Simulation summary

- orthorhombic ordered CdS0.25Te0.75 (No. 31): r2SCAN+SOC calculated band gap 1.02 eV
- monoclinic Cl2INa (No. 15), under biaxial strain of +2% in the (001) plane, other dimensions fixed: PBE0 calculated band gap 3.40 eV
- tetragonal Pb3SbY4Zr4 (No. 107): vdW-DF-C09 calculated band gap 0.00 eV
- orthorhombic Ag3P2Pt3Y2 (No. 42): r2SCAN calculated band gap 0.00 eV
- beta-SiZr, ε_biax = +3% in the (010) plane: LAK calculated band gap 0.00 eV [experiment: unstrained SiZr (B27, Pnma): band gap 0 eV (metallic, no gap)]
- monoclinic AlAsBGa2N3 (No. 6): DD-r2SCANH+SOC calculated band gap 1.35 eV
- rhombohedral Al6As4GaSb3 (No. 160): HSE06 calculated band gap 0.68 eV
- trigonal AlGa4N6Sc (No. 156): PBEsol+SOC calculated band gap 2.34 eV
- cubic ordered Al0.75In0.25As (No. 215), under 3 GPa: r2SCAN0 calculated band gap 2.98 eV
- orthorhombic Hf2O6PbSr (No. 44), same cell size and shape as BaPbHf2O6: r2SCAN calculated band gap 4.02 eV
- trigonal Pt4S3Se7Sn (No. 156): HSE06 calculated band gap 0.57 eV
- monoclinic Ga2S3, ε_[010] = -0.5%, uniaxial: r2SCAN+rVV10 calculated band gap 2.27 eV [experiment: unstrained Ga2S3 (α, monoclinic, Cc): optical gap 3.44 eV]
- TiAl3-type InPd3, ε_biax = -1% in the (110) plane: HSE06 calculated band gap 0.00 eV
- Al5InAs6 (P-31m), -1% uniaxial strain along [1-100]: HSE06 calculated band gap 0.00 eV
- monoclinic Ag2CdS4Sn (No. 6): HSE06 calculated band gap 0.60 eV
- cubic CoCu7 (No. 225): PBEsol (remark: not the ground state) calculated band gap 0.00 eV
- Mg2Hg4Se3S3 (P1): HISS+SOC calculated band gap 1.71 eV
- tetragonal AgCuHgS4Sn (No. 82): B3LYP calculated band gap 1.04 eV
- tetragonal As2BGa (No. 115), under 12 GPa: HSE06 calculated band gap 0.97 eV
- cubic AlF6Sc (No. 225): PBEsol calculated band gap 6.67 eV
- orthorhombic CsHSn (No. 40), under +0.75% shear between [010] and [100]: DD-r2SCANH calculated band gap 1.43 eV
- monoclinic H3NbSe6Ta2 (No. 8): HSE06+D3 calculated band gap 2.25 eV
- rhombohedral HfS2 (No. 166), under 1.5 GPa: r2SCAN calculated band gap 1.14 eV [experiment: HfS2 (C6) at ambient pressure: band gap 1.96 eV (indirect)]
- Mo2Ge (P-31m): PBEsol calculated band gap 0.00 eV
- monoclinic Br2O2Pb2Sr (No. 12): r2SCAN+rVV10 calculated band gap 2.78 eV
- K3GeSe3 (C2/m), -3.6% biaxial strain in the (010) plane, other dimensions held: optB86b-vdW calculated band gap 1.99 eV
- tetragonal KLi2RbSe2 (No. 99), ε_biax = +3% in the (110) plane: MS1 calculated band gap 2.90 eV
- Sr8RuIr3 (Pm-3m): r2SCAN calculated band gap 0.00 eV
- CsMgBeI5 (P1): HSE06 calculated band gap 4.80 eV
- orthorhombic CaGe6Pt2Sr (No. 38), same cell size and shape as BaSrPt2Ge6: HSE06 calculated band gap 0.00 eV
- Pt2CdZn (Pmmm), on the lattice of Pt2AgZn: LDA calculated band gap 0.00 eV
- D019 Ti3Sn (P63/mmc): vdW-DF3-opt1 calculated band gap 0.00 eV